First-principles data

crystal & symmetry & system & method & remark & result \\
\hline
O interstitial near the amorphous SiO$_{2}$/amorphous InGaZnO$_{4}$ interface & - & 5.7 Å inside amorphous InGaZnO$_{4}$ from interface 1, coordinated by 1 In, 1 O and 1 Zn in the +2 charge state and by 2 Ga, 1 In and 1 Zn in the -2 state & HISS & one site in one model; includes a wider rearrangement of the stack; the defect moves or rebonds away from this site; not converged with the cell's size; its depth differs with its charge; the same calculation in HSE06 missed its lab check & effective correlation energy U (charge -1) -1.26 eV \\
α-cristobalite SiO$_{2}$(101) surface with a single-silanol density of 4.9 nm⁻² & - & reaction O-V(NEtMe)3* → O-VH(NEtMe)2* + MeN=CHMe (β-hydride elimination; following O-H* + V(NEtMe)4 → O-V(NEtMe)3* + HNEtMe; the grafted V is bonded to one O of the surface), A = 1.63 nm² per surface cell & ωB97M-V//r²SCAN+rVV10 & not checked against measurements & activation barrier 1.93 eV; reverse barrier (from the adsorbed products) 0.57 eV; overall barrier (largest rise from any state to a later one, desorption included) 2.14 eV \\
Mg_5 cluster on the clean GaAs(110) surface & - & no chemical reaction with the support & r²SCAN+rVV10 & this method missed its lab check; the flat form isn't level & energy of the heaped or upright form less the flat-lying form 1.47 eV \\
ZrC (zirconium carbide) & Fm$\bar{3}$m, cubic & $\mathrm{Au_{i}}$ diffusion & optB86b-vdW on r²SCAN geometries & not checked against measurements & migration barrier (in all three dimensions) 3.18 eV; solution energy at the highest saddle (against bulk Au) 9.86 eV; energy of the true interstitial above the lowest form, where it takes a host atom's site 2.63 eV; migration barrier as a true interstitial, never resting on a host atom's site 0.55 eV \\